Calculated properties

Compound & Theory & Remark & Adsorption energy at the step's foot, from the free atom (negative if bound) [eV] \\
\hline
a single Mn adatom at an A step (with a square microfacet) of Rh(111) & r²SCAN+rVV10 & this method missed its lab check on metal adatoms; the slab's magnetism may be an artefact & -4.685 \\
single W atom adsorbed at a close-packed step of Pt(100) & RPBE & the same calculation in r2SCAN+rVV10 missed its lab check on metal adatoms; the adatom is metastable, as it's lower once it enters or rearranges the surface & -7.312 \\
single Al adatom at a square-microfacet (A-type) step on the Pd(111) surface & PBEsol & the same calculation in r2SCAN+rVV10 missed its lab check on metal adatoms; the adatom is metastable, as it's lower once it enters or rearranges the surface & -6.148 \\
single Hf adatom at a square-microfacet (A-type) step on the Ni(111) surface & RPBE & the same calculation in r2SCAN+rVV10 missed its lab check on metal adatoms & -6.884 \\